| Formula | Symmetry | Case | Method | Remark | Result |
|---|---|---|---|---|---|
| orthorhombic silicon(IV) sulfide | - | uniaxially strained by -3% along [100] | LDA | doubtful: it relaxed to a cell whose proportions differ from the given one's by over 8% | strain energy Es 0.345 meV atom⁻¹; uniaxial stress σ (positive in tension) -0.120 GPa |
| SiC | P42/mnm | -1.6% biaxial strain in the (001) plane | MACE-MPA-0 (machine-learned potential) | - | strain energy Es 8.012 meV atom⁻¹; average of the two in-plane principal stresses (tension taken as positive) -7.370 GPa |
| In5AlP4Sb2 | P3m1 | +1.5% uniaxial strain along [1-100], other dimensions held | SevenNet-l3i5 (machine-learned potential) | - | strain energy Es 1.574 meV atom⁻¹; uniaxial stress σ (positive in tension) 1.171 GPa |
| rock salt magnesium selenide | Fm-3m, #225 | biaxial ε∥ = +1.5%, (110) plane | SCAN | - | strain energy Es 3.936 meV atom⁻¹; average of the two in-plane principal stresses (tension taken as positive) 2.100 GPa |